DFT results

| crystal | space group | case | functional | remark | result |
|---|---|---|---|---|---|
| Zr4CuN2 | #63 | P interstitial (P_i) | r²SCAN | with one N atom pushed out of its site | effective volume of one added phosphorus atom 23.5 Å³ |
| Zr3C2 | R-3m | interstitial P | r²SCAN | - | effective volume of one added phosphorus atom 18.4 Å³; difference in total cell magnetic moment (with minus without one interstitial P atom) 0.00 Bohr magnetons |